Ta2Mo4CrWN4 in I4mm
functional: DFT-LDA
remark: doubtful: it includes the strain energy of another functional's geometry
energy of mixing ΔE_mix (reference states: TaMo2CrN2 and TaMo2WN2, both in space group P4mm): -19.96 meV per atom